formula  symmetry  method  energy of mixing ΔE_mix (reference states: Al2PAs and Al2SbAs, both in space group R3m) [meV/atom]
Al6SbP2As3  Cm  PBE  1.671